Computed values

compound  functional  remark  energy relative to the bulk wurtzite (P63mc) phase [meV per cation]
bulk zinc blende (F-43m) ZnO  r²SCAN on r²SCAN+rVV10 geometries  not checked against measurements  17.6